When Y2Cu2O5 (space group C2/m) is calculated with HSE06, the calculated band-gap energy is 0.00 eV.
When Zr2VTe4 (space group C2/m) is calculated with r²SCAN, the net spin moment is 0.28 μB/atom.
When a (0001) slab of Ti3In2 (space group R-3m) (film 4.9 angstroms in thickness) is calculated with PBEsol, the DOS near EF (about ±0.2 eV) is 1.246 states/eV per atom, the spin polarisation near the Fermi level is -21.75 % and the largest local magnetic moment (spin contribution) is 1.037 μ_B.
When the (100) surface of CoAlGe (space group P4/nmm) (7.8 Å film) is calculated with PBEsol (remark: doubtful: the differences between the cells may be largely numerical noise or rounding), the electron work function is 4.78 eV.
When zinc blende indium phosphide (space group F-43m) is calculated with LDA, the longitudinal sound velocity vl (polycrystalline) is 4.895 km/s, the transverse acoustic velocity vT in polycrystalline form is 2.646 km/s and the Debye temperature from elastic wave velocities is 301.1 K. In the lab, InP (F-43m) shows a longitudinal speed of sound of 5.13 km/s (zincblende, 300 K), a transverse speed of sound of 3.1 km/s and a Debye temperature of 425 K (quoted as acoustic-phonon Debye temperature, approximate).
We ran PBEsol on neutral lithium in an interstitial position in KInO2 (space group R-3m) (28-atom supercell) and found that its calculated max. energy gap near EF is 2.256 eV and its calculated highest occupied to lowest unoccupied eigenvalue gap is 0.000 eV.
When the (110) surface of BaMgGe (space group P213) (10.2 Å film) is calculated with PBEsol, the E_vac − E_CBM is 2.30 eV.
We ran BLYP on a (001)-oriented slab of NbRh (approx. thickness 11 Å, V instead of the outermost Nb) and found that its net spin moment is 0.26 μB/atom.
We ran r²SCAN on a (11-20) slab of SrCaCu2As2 (space group P-3m1) (film 6.3 angstroms in thickness) and found that its surface energy γ is 1.08 J/m^2.
When Cd substituting for Bi in rhombohedral Bi (space group R-3m) (1 in 32) is calculated with r²SCAN, the DOS near EF (about ±0.4 eV) is 0.249 states/eV per atom.
We ran PBEsol on gallium-site aluminum in Zr6AuGa (space group Pm-3) (1 out of 4) and found that its energy of substitution is 0.29 eV.
We ran r²SCAN on neutral interstitial indium in ZrPdIn5 (space group P4/mmm) (28-atom supercell) and found that its maximum change in position of a host atom is 0.201 Å.
When NiSn (space group P6/mmm) is calculated with HSE06, the calculated band-gap energy is 0.00 eV.
When BaAuZnIn (space group R3m) is calculated with r²SCAN, the DOS near EF (about ±0.4 eV) is 0.620 states/eV per atom.
We ran PBEsol+SOC on a (100) slab of Fe4Pt2Pd3 (space group C2/m) (film 8.0 angstroms in thickness) and found that its electron work function is 4.62 eV.
We ran r²SCAN on the (100) surface of Ca3Pt2Au (space group Cmmm) (9.8 Å film) and found that its average nearest-neighbor distance ⟨dNN⟩ is 2.946 Å, its slab thickness between the outermost nuclei is 7.760 Å and its minimum distance between any two atoms is 2.894 Å.